amorphous Si3N4 with 4.3 NH2 and 4.3 NH per nm², surface N atom (bonded to H and Si, and to C of the adsorbate; donating an H bond to N; 0.6 Å below the adsorbate-free surface's top heavy atom) beside reacted hexafluorobutadiene (split into C4F5 (on N) and F (on Si)), coverage 0.86 per nm² by r2SCAN on r2SCAN+rVV10 geometries (remark: one small patch, and a learned potential made the glass; the surface is metastable, as it has a lower form; other products may be lower) → atoms-in-molecules (AIM) charge on N in the ground state -1.64 e, N Bader charge (core-hole state, incl. hole charge) -1.44 e
bare GaN(101̄0) surface, surface N atom (bonded to 4 Ga; 0.9 Å below the surface's top heavy atom; one of 6 alike) by r2SCAN on r2SCAN+rVV10 geometries → atoms-in-molecules (AIM) charge on N in the ground state -1.58 e, N Bader charge (core-hole state, incl. hole charge) -1.33 e
bare TiN(100) surface, N atom (bonded to 2 C and Si, and to Ti of the surface) of intact adsorbed trimethyl(pyrrolidino)silane, adsorbate coverage of 0.86 per nm² by r2SCAN on r2SCAN+rVV10 geometries (remark: the hole is probably overscreened in this small cell) → N Bader charge (core-hole state, incl. hole charge) -1.29 e, ΔN_Bader of the adsorbate (core-hole state minus ground state, overestimates charge transfer) 0.41
monoclinic HfO₂ in P2₁/c, N–Si complex (N_O–Si_Hf), charge +3, on the O site with 3 Hf at 2.04 to 2.14 Å, atom: N with 2 O at 1.42 to 1.46 Å, 1 Si at 1.82 Å and 1 Hf at 2.55 Å, part of the defect by DFT-r2SCAN → QTAIM atomic charge of N in the ground state -0.38 e
amorphous SiO2 with 4.1 OH per nm², N atom (in a molecule with no bond to the surface; bonded to 2 C and Si; accepting an H bond from O) of intact adsorbed SiMe3(NEt2), coverage 0.69 per nm² by r2SCAN on r2SCAN+rVV10 geometries (remark: one small patch, and a learned potential made the glass; the surface is metastable, as it has a lower form; at best metastable, as a reacted form is lower) → atoms-in-molecules (AIM) charge on N in the ground state -1.47 e, N Bader charge (core-hole state, incl. hole charge) -1.31 e, ΔN_Bader of the adsorbate (core-hole state minus ground state, overestimates charge transfer) 0.11